{"compound": "Li2BaCd2Ge2", "space_group": "R-3m, no. 166", "method": "r2SCAN", "quadrupole coupling size (Ba) [MHz]": 5.54, "highest NQR line (Ba) [MHz]": 2.77, "field gradient Vzz (Cd) [×10²¹ V/m²]": 15.5, "field gradient's asymmetry (Cd)": 0.00, "field gradient Vzz (Ge) [×10²¹ V/m²]": -3.51, "field gradient's asymmetry (Ge)": 0.00}